1. WRhNi4 in F-43m: r2SCAN+rVV10 calculated E_gap 0.00 eV
2. Zr2Sn in P4/nmm: DFT-HSE06 calculated E_gap 0.00 eV
3. InB3Sb2As2 in Amm2, -1.5% (001) biaxial strain: DFT-HSE06 calculated E_gap 0.00 eV
4. RbCu3OSe in P3m1: DFT-HSE06 calculated E_gap 2.42 eV
5. copper germanium telluride in Imm2, -1% (010) biaxial strain: DFT-HSE06 calculated E_gap 0.00 eV
6. ScInGaN3 in P3m1, under uniaxial strain of +1.5% in the [0001] direction: PBE0 calculated E_gap 3.40 eV
7. K2Ba2BiSb in P-4m2, -2.25% (100) biaxial strain: DSH calculated E_gap 1.90 eV
8. sodium hexasulfide in Imm2: AM05 calculated E_gap 0.00 eV
9. TaMo2N in C2/m, on the lattice of TaV2N: DFT-HSE06 calculated E_gap 0.00 eV
10. WS2 in P63/mmc, on the lattice of WSe2: evGW@r2SCAN calculated E_gap 1.19 eV; vs expt.: unstrained WS2 (P63/mmc): band gap = 1.3 eV (approximate)
11. wurtsalt ZnZrN2 in P3m1, at 2.5 GPa: CAM-B3LYP calculated E_gap 6.16 eV
12. Al4BSb5 in Imm2: HISS+SOC calculated E_gap 1.13 eV
13. CuAgIn4 in P4/mmm: DFT-HSE06 calculated E_gap 0.00 eV
14. TiSi3C4 in P3m1: GLLB-SC calculated E_gap 1.73 eV
15. MgHgZnSe3 in P3m1: BLYP calculated E_gap 0.22 eV
16. BiPTe2I2 in Pm: B3PW91 calculated E_gap 1.53 eV